crystal  system  method  remark  free-surface segregation energy from a substitutional site in bulk W (negative if bound) (solute at its most stable site on either fracture surface) [eV]
Sn segregant at the Σ3 (111)[1-10] STGB in bcc W  one solute per 0.70 nm² of boundary area  r2SCAN  not checked against measurements  -3.65